Calculated properties

Zr_Tm in Tm2Ti2O7 (Fd-3m) (growth conditions giving the lowest defect formation energy) was studied in r2SCAN with HSE06 band edges, where its defect formation energy at mid-gap equals -0.49 eV.
Cr_Zn in CuZnGaSe3 (Cm) was studied in r2SCAN with HSE06 band edges, where its number of unpaired spins in charge state +1 equals 3, its number of unpaired spins in charge state 0 equals 4 and its number of unpaired spins in charge state -1 equals 5.
Within r2SCAN with HSE06 band edges, v_Ta in Ta2Pd3Se8 (Pbam) is found to have a trap level Et − Ev (+/0) of 0.56 eV, a trap depth Ec − Et (+/0) of 0.68 eV, a trap level Et − Ev (0/-) of 0.79 eV and a trap depth Ec − Et (0/-) of 0.44 eV.
C_O-N_O in monoclinic HfO2 (P21/c) was studied in DFT-r2SCAN (remark: C_O–N_O(+7) may not be converged; the host may rearrange around C_O–N_O(+5); a level of C_O–N_O may be missing), where its trap level Et − Ev (7+/5+) equals -0.57 eV.